Simulation summary

[r2SCAN] Pd₂PtAl₃ in P4/mmm: L* (CIELAB colour) = 70, a* = 34, CIE b* = 9, colour coordinate C* (CIELAB) = 36
[r²SCAN+rVV10] Ba₂PdPt₃Bi₄ in P4̄m2: L* (CIELAB colour) = 70, a* = 4, CIE b* = 1, colour coordinate C* (CIELAB) = 4